DFT results

At the PET-MAD-S 1.6 (machine-learned potential) level, Tl4ClBr3 in Cmmm shows a ΔHf of -1.1 eV per atom.